Computed values

DFT-r2SCAN predicts that cubic BaBiO6SrZn (F-43m) has a shear modulus of 48 GPa and a Young's modulus of 125 GPa.